Simulation summary

Compound	Symmetry	Method	Remark	Alloy formation enthalpy from the P-6m2 parent compounds MgIn and MgZn [meV per atom]
orthorhombic intermetallic Mg3ZnIn2	Amm2, orthorhombic	PET-MAD-S 1.6 (machine-learned potential)	-	0.292
orthorhombic intermetallic Mg6Zn5In	Imm2, orthorhombic	r2SCAN	doubtful: the cell and its end members may not have kept one structure	-12.07